Task: estimate the transition-state theory on HSE06-D3(BJ)//r2SCAN+rVV10 result for the reaction O-Zr(NEtMe)3* + NH2 → O-Zr(NEtMe)2(NMeCHMe)* + NH3 (hydrogen abstraction by a radical; following O-H* + Zr(NEtMe)4 → O-Zr(NEtMe)3* + HNEtMe; the grafted Zr is bonded to one O and one OH of the surface) on (101) face of α-cristobalite (SiO$_2$) bearing 4.9 single silanols (≡Si–OH) per square nanometre (1.63 nm² surface cell) (remark: not checked against measurements; depends by tenths of an eV on whether the radical is hydrogen-bonded; depends on whether the radical takes a hydrogen bond; the saddle may be that of another motion).
Answer: log10 reaction rate (s⁻¹ per free site, from the gas, 1 Torr, 100 °C) 4.1, log10 reaction rate (s⁻¹ per free site, from the gas, 1 Torr, 200 °C) 4.0, log10 reaction rate (s⁻¹ per free site, from the gas, 1 Torr, 300 °C) 3.9 and log10 reaction rate (s⁻¹ per free site, from the gas, 1 Torr, 400 °C) 3.9

Task: estimate the transition-state theory on HSE06-D3(BJ)//r2SCAN+rVV10 with a ωB97M-V cluster correction result for the etch step (*N)SiCl3 + HCl(g) → *NH + SiCl4(g) (HCl breaking the last Si-N back bond; once the site has reacted with 2 HCl) on β-Si$_3$N$_4$(0001) slab covered with 6.0 Cl/nm² and 6.0 NH/nm² (1.50 nm² supercell) (remark: r2SCAN+rVV10 missed its lab check on barriers; includes the strain of a crowded layer).
Answer: log10 reaction rate (s⁻¹ per free site, from gas, 1 Torr, 25 °C) -19.7, log10 reaction rate (s⁻¹ per free site, from gas, 1 Torr, 250 °C) -10.3, log10 reaction rate (s⁻¹ per free site, from gas, 1 Torr, 600 °C) -5.2, common logarithm of the rate coefficient in s⁻¹ for crossing the barrier from the adsorbed state at 25 °C -13.4 and common logarithm of the rate coefficient in s⁻¹ for crossing the barrier from the adsorbed state at 250 °C -3.1

Q: What does transition-state theory on RPBE//r2SCAN+rVV10 give for the ligand transfer F* + GaCl3 → Cl* + GaFCl2, which hands Cl to a top Hf atom (originally bonded to 6 F) on (100) facet of HfF$_4$ (surface unit cell of 1.52 nm²) (remark: r2SCAN+rVV10 missed its lab check on barriers; a higher saddle may lie on the way; the products lie above the transition state)?
A: The log10 of the rate per empty site in s⁻¹ for gas-phase reactant at 1 Torr crossing the barrier at 250 °C is -6.5 and the log10 of the rate per empty site in s⁻¹ for gas-phase reactant at 1 Torr crossing the barrier at 350 °C is -5.4.

Task: estimate the transition-state theory on rev-vdW-DF2//r2SCAN+rVV10 result for the reaction O-H* + AlMe3 → O-AlMe2* + CH4 (first ligand exchange) on OH/H-terminated Ge(100)-(2×1), one of each per dimer, with all OH groups on the same side of the dimer row (surface cell area 1.28 nm²) (remark: r2SCAN+rVV10 missed its lab check on barriers).
Answer: base-10 logarithm of the per-site rate (s⁻¹, per free site) of barrier crossing from the gas at 1 Torr and 300 °C 4.5, base-10 logarithm of the per-site rate (s⁻¹, per free site) of barrier crossing from the gas at 1 Torr and 400 °C 3.8, log10 of the rate coefficient in s⁻¹ for crossing the barrier out of the adsorbed state at 100 °C 3.7, log10 of the rate coefficient in s⁻¹ for crossing the barrier out of the adsorbed state at 200 °C 5.7, log10 of the rate coefficient in s⁻¹ for crossing the barrier out of the adsorbed state at 300 °C 7.0 and log10 of the rate coefficient in s⁻¹ for crossing the barrier out of the adsorbed state at 400 °C 7.9

Task: estimate the transition-state theory on rev-vdW-DF2//r2SCAN+rVV10 result for the etch step (*Si)2(*SiH)Si• + SF4(g) → (*Si)2(*SiH)SiF + SF3(g) (the dangling bond taking F from SF4) on dimerized Si(100)-(2×1) with one terminal Si-H bond per dimer atom (1.18 nm² supercell) (remark: r2SCAN+rVV10 missed its lab check on barriers; semilocal DFT tends to lower or remove radicals' barriers).
Answer: log10 reaction rate (s⁻¹ per free site, from gas, 1 Torr, 250 °C) 4.0, log10 reaction rate (s⁻¹ per free site, from gas, 1 Torr, 600 °C) 3.3, common logarithm of the rate coefficient in s⁻¹ for crossing the barrier from the adsorbed state at 25 °C 8.0, common logarithm of the rate coefficient in s⁻¹ for crossing the barrier from the adsorbed state at 250 °C 10.2 and common logarithm of the rate coefficient in s⁻¹ for crossing the barrier from the adsorbed state at 600 °C 11.4

Task: estimate the transition-state theory on HSE06-D3(BJ)//r2SCAN+rVV10 result for the etch step Cl2(g) → Cl (on 1 Al) + Cl (on 1 O), with the surface's Al-O formed (Cl2 breaking its Cl-Cl bond) on adsorbate-free amorphous Al$_2$O$_3$ (1.11 nm² supercell) (remark: not checked against measurements; one patch of a glass that a learned potential made).
Answer: log10 reaction rate (s⁻¹ per free site, from gas, 1 Torr, 25 °C) -0.1, log10 reaction rate (s⁻¹ per free site, from gas, 1 Torr, 250 °C) 0.8, log10 reaction rate (s⁻¹ per free site, from gas, 1 Torr, 600 °C) 1.4, common logarithm of the rate coefficient in s⁻¹ for crossing the barrier from the adsorbed state at 25 °C 1.9, common logarithm of the rate coefficient in s⁻¹ for crossing the barrier from the adsorbed state at 250 °C 6.4 and common logarithm of the rate coefficient in s⁻¹ for crossing the barrier from the adsorbed state at 600 °C 8.7

Q: What does transition-state theory on RPBE//r2SCAN+rVV10 give for the reaction Ge2H6(g) → GeH3* + GeH3* (dissociative adsorption; GeH3 goes to the Ge atom and GeH3 to the P atom) at the two atoms of one dimer (bare Ge and bare P) on otherwise hydrogen-terminated Ge(001) 2x1 surface (surface cell area 2.56 nm²) (remark: r2SCAN+rVV10 missed its lab check on barriers)?
A: The base-10 logarithm of the per-site rate (s⁻¹, per free site) of barrier crossing from the gas at 1 Torr and 300 °C is -7.0, the base-10 logarithm of the per-site rate (s⁻¹, per free site) of barrier crossing from the gas at 1 Torr and 400 °C is -5.7 and the base-10 logarithm of the per-site rate (s⁻¹, per free site) of barrier crossing from the gas at 1 Torr and 500 °C is -4.6.

Q: What does transition-state theory on RPBE//r2SCAN+rVV10 give for the reaction Ga(CH3)3(g) → Ga(CH3)2* + CH3* (dissociative adsorption; Ga(CH3)2 goes to the Sb atom and CH3 to the Ga atom) at two bonded surface atoms (bare Ga and bare Sb) on unpassivated clean GaAs(110) surface (surface cell area 1.35 nm²) (remark: r2SCAN+rVV10 missed its lab check on barriers)?
A: The base-10 logarithm of the per-site rate (s⁻¹, per free site) of barrier crossing from the gas at 1 Torr and 400 °C is -4.9, the base-10 logarithm of the per-site rate (s⁻¹, per free site) of barrier crossing from the gas at 1 Torr and 550 °C is -4.0 and the base-10 logarithm of the per-site rate (s⁻¹, per free site) of barrier crossing from the gas at 1 Torr and 700 °C is -3.4.

Task: estimate the transition-state theory on rev-vdW-DF2//r2SCAN+rVV10 result for the reaction NH3 → NH2* + H* (dissociative adsorption) on clean anatase TiO$_2$(101) (1.16 nm² surface cell) (remark: r2SCAN+rVV10 missed its lab check on barriers).
Answer: log10 reaction rate (s⁻¹ per free site, from the gas, 1 Torr, 300 °C) 2.0, log10 reaction rate (s⁻¹ per free site, from the gas, 1 Torr, 400 °C) 2.0, common logarithm of the rate coefficient in s⁻¹ for reaction from the adsorbed state at T = 100 °C -2.9, common logarithm of the rate coefficient in s⁻¹ for reaction from the adsorbed state at T = 200 °C 0.2, common logarithm of the rate coefficient in s⁻¹ for reaction from the adsorbed state at T = 300 °C 2.3 and common logarithm of the rate coefficient in s⁻¹ for reaction from the adsorbed state at T = 400 °C 3.7

Q: What does transition-state theory on r2SCAN+rVV10 give for the reaction N-AlMeCl* + NH2 → N-AlMe(NH2)* + Cl (ligand's substitution by a radical; following N-H* + AlMe2Cl → N-AlMeCl* + CH4; the grafted Al is bonded to one N and one NH2 of the surface) on (10$\bar{1}$0) face of AlN with all outermost Al singly NH$_2$-terminated and all outermost N singly H-terminated (0.93 nm² surface cell) (remark: not checked against measurements; the products lie above the transition state)?
A: The log10 reaction rate (s⁻¹ per free site, from the gas, 1 Torr, 100 °C) is -5.3, the log10 reaction rate (s⁻¹ per free site, from the gas, 1 Torr, 200 °C) is -3.8, the log10 reaction rate (s⁻¹ per free site, from the gas, 1 Torr, 300 °C) is -2.8, the log10 reaction rate (s⁻¹ per free site, from the gas, 1 Torr, 400 °C) is -2.1, the common logarithm of the rate coefficient in s⁻¹ for reaction from the adsorbed state at T = 100 °C is 0.3 and the common logarithm of the rate coefficient in s⁻¹ for reaction from the adsorbed state at T = 200 °C is 2.3.

Task: estimate the transition-state theory on HSE06-D3(BJ)//r2SCAN+rVV10 result for the reaction PH3(g) + Cl* → PH2* + HCl(g) (exchange with a surface group; the molecule's H atom bonds to the surface group's Cl atom, and the rest of the molecule stays on the surface) at a surface Ga atom on otherwise clean GaAs(111)A-2×2 (a neighbouring As bears H, 1.66 nm² cell) (remark: not checked against measurements; the products lie above the transition state; the saddle may be that of another motion).
Answer: base-10 logarithm of the per-site rate (s⁻¹, per free site) of barrier crossing from the gas at 1 Torr and 400 °C -3.1, base-10 logarithm of the per-site rate (s⁻¹, per free site) of barrier crossing from the gas at 1 Torr and 550 °C -1.8, base-10 logarithm of the per-site rate (s⁻¹, per free site) of barrier crossing from the gas at 1 Torr and 700 °C -0.9, log10 of the rate coefficient in s⁻¹ for crossing the barrier out of the adsorbed state at 400 °C 1.3, log10 of the rate coefficient in s⁻¹ for crossing the barrier out of the adsorbed state at 550 °C 3.5 and log10 of the rate coefficient in s⁻¹ for crossing the barrier out of the adsorbed state at 700 °C 5.0

Q: What does transition-state theory on RPBE//r2SCAN+rVV10 give for the reaction PH3(g) + CH3* → PH2* + CH4(g) (exchange with a surface group; the molecule's H atom bonds to the surface group's C atom, and the rest of the molecule stays on the surface) at a surface In atom on InSb (110) surface, otherwise clean (neighbouring Sb site occupied by H, cell area 1.80 nm²) (remark: not checked against measurements)?
A: The base-10 logarithm of the per-site rate (s⁻¹, per free site) of barrier crossing from the gas at 1 Torr and 300 °C is -7.8, the base-10 logarithm of the per-site rate (s⁻¹, per free site) of barrier crossing from the gas at 1 Torr and 400 °C is -6.4 and the base-10 logarithm of the per-site rate (s⁻¹, per free site) of barrier crossing from the gas at 1 Torr and 500 °C is -5.3.

Q: What does transition-state theory on rev-vdW-DF2//r2SCAN+rVV10 give for the reaction SiH4(g) → SiH3* + H* (dissociative adsorption; SiH3 goes to the Ge atom and H to the B atom) at the two atoms of one dimer (bare Ge and bare B) on clean (001) surface of germanium with 2×1 periodicity (surface cell area 2.56 nm²) (remark: r2SCAN+rVV10 missed its lab check on barriers; a higher saddle may lie on the way; the saddle covers only a later part of the step)?
A: The base-10 logarithm of the per-site rate (s⁻¹, per free site) of barrier crossing from the gas at 1 Torr and 400 °C is 4.8 and the base-10 logarithm of the per-site rate (s⁻¹, per free site) of barrier crossing from the gas at 1 Torr and 500 °C is 4.5.

Q: What does transition-state theory on ωB97M-V//r2SCAN+rVV10 give for the ligand transfer F* + B(CH3)3 → CH3* + BF(CH3)2, which hands CH3 to a top Hf atom (originally bonded to 5 F and 1 O) on amorphous HfO$_2$ with 6.7 F/nm² (surface unit cell of 1.19 nm²) (remark: r2SCAN+rVV10 missed its lab check on barriers; a lower path may exist; one patch of a glass that a learned potential made; the products lie above the transition state; the surface is metastable, as it has a lower form)?
A: The log10 of the rate per empty site in s⁻¹ for gas-phase reactant at 1 Torr crossing the barrier at 150 °C is -4.5, the log10 of the rate per empty site in s⁻¹ for gas-phase reactant at 1 Torr crossing the barrier at 250 °C is -3.7, the log10 of the rate per empty site in s⁻¹ for gas-phase reactant at 1 Torr crossing the barrier at 350 °C is -3.1, the log10 of the unimolecular rate constant in s⁻¹ at 150 °C, adsorbed state to transition state is 1.9, the log10 of the unimolecular rate constant in s⁻¹ at 250 °C, adsorbed state to transition state is 4.0 and the log10 of the unimolecular rate constant in s⁻¹ at 350 °C, adsorbed state to transition state is 5.5.

Q: What does transition-state theory on r2SCAN+rVV10 give for the reaction Sb(CH3)3(g) → Sb(CH3)2* + CH3* (dissociative adsorption; Sb(CH3)2 goes to the Sb atom and CH3 to the Al atom) at two bonded surface atoms (bare Al and bare Sb) on unpassivated clean AlSb(110) surface (surface cell area 1.61 nm²) (remark: this method missed its lab check on barriers; a higher saddle may lie on the way)?
A: The base-10 logarithm of the per-site rate (s⁻¹, per free site) of barrier crossing from the gas at 1 Torr and 400 °C is -2.8, the base-10 logarithm of the per-site rate (s⁻¹, per free site) of barrier crossing from the gas at 1 Torr and 550 °C is -2.0, the base-10 logarithm of the per-site rate (s⁻¹, per free site) of barrier crossing from the gas at 1 Torr and 700 °C is -1.4, the log10 of the rate coefficient in s⁻¹ for crossing the barrier out of the adsorbed state at 400 °C is 1.2, the log10 of the rate coefficient in s⁻¹ for crossing the barrier out of the adsorbed state at 550 °C is 3.5 and the log10 of the rate coefficient in s⁻¹ for crossing the barrier out of the adsorbed state at 700 °C is 5.1.

Q: What does transition-state theory on ωB97M-V//r2SCAN+rVV10 give for the ligand transfer F* + SiCl4 → Cl* + SiFCl3, which hands Cl to a top Al atom (originally bonded to 5 F) on α-AlF$_3$, (11$\bar{2}$0) surface (surface unit cell of 1.39 nm²) (remark: r2SCAN+rVV10 missed its lab check on barriers; the products lie above the transition state)?
A: The log10 of the rate per empty site in s⁻¹ for gas-phase reactant at 1 Torr crossing the barrier at 150 °C is 4.2, the log10 of the rate per empty site in s⁻¹ for gas-phase reactant at 1 Torr crossing the barrier at 250 °C is 3.4, the log10 of the rate per empty site in s⁻¹ for gas-phase reactant at 1 Torr crossing the barrier at 350 °C is 2.9, the log10 of the unimolecular rate constant in s⁻¹ at 150 °C, adsorbed state to transition state is 8.0, the log10 of the unimolecular rate constant in s⁻¹ at 250 °C, adsorbed state to transition state is 8.7 and the log10 of the unimolecular rate constant in s⁻¹ at 350 °C, adsorbed state to transition state is 9.2.

Q: What does transition-state theory on RPBE//r2SCAN+rVV10 give for the reaction OH* + EtSH → SEt* + H2O (surface group's replacement) on amorphous InGaZnO$_4$ with a surface OH density of 6.9 nm⁻² (1.16 nm² surface cell) (remark: not checked against measurements; one patch of a glass that a learned potential made)?
A: The log10 reaction rate (s⁻¹ per free site, from the gas, 1 Torr, 200 °C) is -8.9, the log10 reaction rate (s⁻¹ per free site, from the gas, 1 Torr, 300 °C) is -7.3 and the log10 reaction rate (s⁻¹ per free site, from the gas, 1 Torr, 400 °C) is -6.1.

Q: What does transition-state theory on RPBE//r2SCAN+rVV10 give for the reaction H2(g) + CH3* → H* + CH4(g) (exchange with a surface group; the molecule's H atom bonds to the surface group's C atom, and the rest of the molecule stays on the surface) at a surface In atom on InAs (110) surface, otherwise clean (neighbouring As site occupied by H, cell area 1.57 nm²) (remark: not checked against measurements)?
A: The base-10 logarithm of the per-site rate (s⁻¹, per free site) of barrier crossing from the gas at 1 Torr and 400 °C is -7.6, the base-10 logarithm of the per-site rate (s⁻¹, per free site) of barrier crossing from the gas at 1 Torr and 550 °C is -5.6 and the base-10 logarithm of the per-site rate (s⁻¹, per free site) of barrier crossing from the gas at 1 Torr and 700 °C is -4.3.

Task: estimate the transition-state theory on rev-vdW-DF2//r2SCAN+rVV10 result for the reaction SiH3Cl(g) → SiH2Cl* + H* (dissociative adsorption; SiH2Cl goes to the Sn atom and H to the Ge atom) at neighbouring atoms of two dimers in one row (bare Ge and bare Sn) on clean (001) surface of germanium with 2×1 periodicity (surface cell area 2.56 nm²) (remark: r2SCAN+rVV10 missed its lab check on barriers).
Answer: base-10 logarithm of the per-site rate (s⁻¹, per free site) of barrier crossing from the gas at 1 Torr and 300 °C -1.7, base-10 logarithm of the per-site rate (s⁻¹, per free site) of barrier crossing from the gas at 1 Torr and 400 °C -1.2, base-10 logarithm of the per-site rate (s⁻¹, per free site) of barrier crossing from the gas at 1 Torr and 500 °C -0.8, log10 of the rate coefficient in s⁻¹ for crossing the barrier out of the adsorbed state at 300 °C 6.1, log10 of the rate coefficient in s⁻¹ for crossing the barrier out of the adsorbed state at 400 °C 6.9 and log10 of the rate coefficient in s⁻¹ for crossing the barrier out of the adsorbed state at 500 °C 7.5

Task: estimate the transition-state theory on r2SCAN+rVV10 result for the etch step CH2F2(g) → CH2F (on 1 O and 1 Sn) + F (on 1 Sn) (CH2F2 breaking its C-F bond) on clean rutile-type SnO$_2$(110) (1.29 nm² supercell) (remark: not checked against measurements; sensitive to the slab's thickness).
Answer: log10 reaction rate (s⁻¹ per free site, from gas, 1 Torr, 250 °C) -0.7, log10 reaction rate (s⁻¹ per free site, from gas, 1 Torr, 600 °C) 0.2, common logarithm of the rate coefficient in s⁻¹ for crossing the barrier from the adsorbed state at 25 °C -6.0, common logarithm of the rate coefficient in s⁻¹ for crossing the barrier from the adsorbed state at 250 °C 1.9 and common logarithm of the rate coefficient in s⁻¹ for crossing the barrier from the adsorbed state at 600 °C 6.1

Task: estimate the transition-state theory on rev-vdW-DF2//r2SCAN+rVV10 result for the etch step CH2F2(g) → CH2F (on 1 Ge) + F (on 1 Si) (CH2F2 breaking its C-F bond) on Si$_{0.5}$Ge$_{0.5}$(100) p(2×2), clean, with buckled (asymmetric) dimers (1.22 nm² supercell) (remark: not checked against measurements; one random arrangement of the alloy).
Answer: log10 reaction rate (s⁻¹ per free site, from gas, 1 Torr, 25 °C) -0.6, log10 reaction rate (s⁻¹ per free site, from gas, 1 Torr, 250 °C) 0.3, log10 reaction rate (s⁻¹ per free site, from gas, 1 Torr, 600 °C) 1.1, common logarithm of the rate coefficient in s⁻¹ for crossing the barrier from the adsorbed state at 25 °C 6.3 and common logarithm of the rate coefficient in s⁻¹ for crossing the barrier from the adsorbed state at 250 °C 8.5

Task: estimate the transition-state theory on HSE06-D3(BJ)//r2SCAN+rVV10 result for the reaction O-H* + SiH2Cl2 → O-SiH2Cl* + HCl (first ligand exchange) on hydroxylated wurtzite ZnO(10-10), with 3.0 terminal OH, 3.0 bridging OH and 3.0 H2O per nm² (1.34 nm² cell) (remark: r2SCAN+rVV10 missed its lab check on barriers; a higher saddle may lie on the way).
Answer: base-10 logarithm of the per-site rate (s⁻¹, per free site) of barrier crossing from the gas at 1 Torr and 200 °C 2.9, base-10 logarithm of the per-site rate (s⁻¹, per free site) of barrier crossing from the gas at 1 Torr and 300 °C 2.7, base-10 logarithm of the per-site rate (s⁻¹, per free site) of barrier crossing from the gas at 1 Torr and 400 °C 2.5, log10 of the rate coefficient in s⁻¹ for crossing the barrier out of the adsorbed state at 100 °C 1.5, log10 of the rate coefficient in s⁻¹ for crossing the barrier out of the adsorbed state at 200 °C 4.0 and log10 of the rate coefficient in s⁻¹ for crossing the barrier out of the adsorbed state at 300 °C 5.6